DFT results

Formula  System  Method  Remark  Most stable defect charge state with the Fermi energy at the amorphous HfO<sub>2</sub> valence-band edge [e]  Equilibrium defect charge in the n-type limit, E<sub>F</sub> = E<sub>C</sub> of amorphous HfO<sub>2</sub> [e]
an O vacancy with added N near the interface of amorphous HfO2 on amorphous SiO2  1.2 Å into the amorphous HfO2 from interface 1  DFT (r2SCAN)  one site in one model; shallow levels aren't counted; the passivant doesn't stay bonded at the defect; includes a wider rearrangement of the stack; a more oxidized form may be more stable  5  -1